crystal; symmetry; theory; remark; excess enthalpy over a mechanical mixture of Pca21 ZrSe2 and Pca21 HfSe2 [meV/atom]
ordered Hf0.25Zr0.75Se2; P1; rev-vdW-DF2; doubtful: it includes the strain energy of another functional's geometry; -0.088